compound & symmetry & method & net magnetic moment μ [μ_B/atom] & experiment \\
\hline
wurtzite CdO & - & hybrid DFT (HSE06) & 0.00 & - \\
YSbS$_4$ & P$\bar{1}$ & r²SCAN+rVV10 & 0.00 & - \\
NaSCN & Pnma & DFT (r2SCAN) & 0.00 & - \\
alpha-GeTe & R3m & r²SCAN+rVV10 & 0.00 & - \\
Ta$_3$W$_2$ & I4/mmm & DFT (r2SCAN) & 0.00 & - \\
LaCoO$_3$ & C2/c & hybrid DFT (HSE06) & 0.40 & LaCoO3 (perovskite, pseudocubic): saturation moment per atom = 0.7 μB (10 K, per Co, at 25 kOe in plane; epitaxial film, tensile-strained on SrTiO3/Si(100), SQUID magnetometry) \\
ZrCrAs & P-62m & DFT (r2SCAN) & 0.84 & - \\
cubic perovskite LaAlO$_3$ & - & hybrid DFT (HSE06) & 0.00 & - \\